We ran PBEsol on a CaMg$_{2}$Zn$_{9}$(100) slab in C2/m (thickness t = 12.7 Å) and found that its E$_{vac}$ − E$_{F}$ is 4.28 eV. When an Y$_{2}$Pd$_{2}$Al(100) slab in P4/mbm (thickness t = 11.1 Å) is calculated with optB88-vdW, the E$_{vac}$ − E$_{F}$ is 3.34 eV. When the (11-20) surface of Mg5Zn in P-6m2 (4.7 Å film) is calculated with PBEsol, the E$_{vac}$ − E$_{F}$ is 3.65 eV. When a (001) film of Pd4Ni (about 9 Å thick ({100} on the underlying cubic axes), with Au for the outermost Pd) is calculated with PBEsol, the E$_{vac}$ − E$_{F}$ is 5.34 eV. When the (110) surface of Ta3Nb2Au in P4/mmm (9.4 Å film) is calculated with r²SCAN, the E$_{vac}$ − E$_{F}$ is 4.59 eV. When a (010) slab of Sc$_{6}$SiSe$_{5}$ (t$_{film}$ ≈ 12 Å, surface ∥ parent {110}_cubic, outermost Sc → Y) is calculated with PBEsol, the E$_{vac}$ − E$_{F}$ is 2.80 eV. We ran HSE12s on a Ta$_{3}$Nb$_{4}$(110) slab in I4/mmm (thickness t = 11.6 Å) and found that its E$_{vac}$ − E$_{F}$ is 4.78 eV. We ran PBEsol on a (001) film of ZrGa2Al3 (about 12 Å thick (on the ordered crystal's own axes), with Ge for the outermost Al) and found that its E$_{vac}$ − E$_{F}$ is 4.19 eV. When a CoCuAl$_{2}$(110) slab in Fm-3m (thickness t = 4.1 Å) is calculated with PBEsol, the E$_{vac}$ − E$_{F}$ is 4.71 eV. When an Au$_{2}$Sn$_{3}$(10-11) slab in R-3c (thickness t = 11.7 Å) is calculated with r²SCAN+D3(BJ), the E$_{vac}$ − E$_{F}$ is 4.48 eV. When a Ta$_{2}$NbMo$_{8}$(001) slab in C2/m (thickness t = 20.5 Å) is calculated with MVS, the E$_{vac}$ − E$_{F}$ is 3.67 eV. When the (110) surface of CrAl4 in I4/m (9.1 Å film) is calculated with LDA, the E$_{vac}$ − E$_{F}$ is 4.21 eV. We ran rVV10 on a LaRhPdP$_{2}$(100) slab in P4/nmm (thickness t = 4.2 Å) and found that its E$_{vac}$ − E$_{F}$ is 4.10 eV. When an atomically thin sheet of Mo$_{3}$VSe$_{7}$Te in Cm (number of layers: 2) is calculated with HSE06+D3(BJ) (remark: doubtful), the E$_{vac}$ − E$_{F}$ is 5.73 eV. When a Nb$_{8}$Fe(010) slab in Fmmm (thickness t = 9.7 Å) is calculated with PBEsol, the E$_{vac}$ − E$_{F}$ is 4.03 eV. When a Ba$_{2}$Ag$_{3}$Se$_{2}$S$_{2}$(100) slab in I4/mmm (thickness t = 7.1 Å) is calculated with PBEsol, the E$_{vac}$ − E$_{F}$ is 4.57 eV. We ran r²SCAN on a VCoPtPd(100) slab in I-4m2 (thickness t = 3.7 Å) (remark: doubtful) and found that its E$_{vac}$ − E$_{F}$ is 4.94 eV. We ran HSE06 on a MgSc$_{3}$Fe$_{2}$(110) slab in P4/mmm (thickness t = 4.4 Å) and found that its E$_{vac}$ − E$_{F}$ is 2.86 eV. We ran HSE06 on the (10-11) surface of Pt3Ag2 in R-3m (4.8 Å film) and found that its E$_{vac}$ − E$_{F}$ is 5.22 eV. We ran r²SCAN on a ZrNb$_{2}$VN$_{4}$(100) slab in Imm2 (thickness t = 5.9 Å) and found that its E$_{vac}$ − E$_{F}$ is 3.73 eV. When a Ca$_{6}$AgGa$_{5}$(010) slab in Cmmm (thickness t = 23.0 Å) is calculated with LDA, the E$_{vac}$ − E$_{F}$ is 3.37 eV. When a Pt$_{3}$AgGa$_{2}$(110) slab in P4/mmm (thickness t = 4.0 Å) is calculated with PBEsol, the E$_{vac}$ − E$_{F}$ is 4.83 eV. We ran r²SCAN on a VRuO$_{3}$(010) slab in P-1 (thickness t = 16.9 Å) (remark: doubtful) and found that its E$_{vac}$ − E$_{F}$ is 4.40 eV. When an Y$_{3}$PdCu$_{2}$(110) slab in P4/mmm (thickness t = 9.7 Å) is calculated with HISS, the E$_{vac}$ − E$_{F}$ is 3.19 eV. When the (100) surface of HfAgZn in P4/nmm (7.8 Å film) is calculated with HSE06, the E$_{vac}$ − E$_{F}$ is 3.75 eV. We ran r²SCAN on a (001) slab of HfGe (with a thickness of about 10 Å) and found that its E$_{vac}$ − E$_{F}$ is 3.60 eV. We ran LDA on a Zr$_{2}$ZnSi(010) slab in Amm2 (thickness t = 7.6 Å) and found that its E$_{vac}$ − E$_{F}$ is 4.01 eV. When a (100) slab of Au$_{6}$AgIn$_{2}$ (t ≈ 9 Å, outermost In atoms replaced with Sn) is calculated with HSE06, the E$_{vac}$ − E$_{F}$ is 4.45 eV. When the (11-20) surface of BaPd2Ga in R-3m (8.8 Å film) is calculated with r²SCAN, the E$_{vac}$ − E$_{F}$ is 3.09 eV. When a Ta$_{5}$Rh$_{4}$Pd(101) slab in P4/mmm (thickness t = 5.6 Å) is calculated with HSE06, the E$_{vac}$ − E$_{F}$ is 4.19 eV. When a Hf$_{5}$Ru$_{4}$Ni(110) slab in P4/mmm (thickness t = 9.0 Å) is calculated with r²SCAN, the E$_{vac}$ − E$_{F}$ is 4.35 eV. When a MgNb$_{2}$Rh$_{3}$(110) slab in P4/mmm (thickness t = 8.3 Å) is calculated with PBEsol, the E$_{vac}$ − E$_{F}$ is 4.47 eV.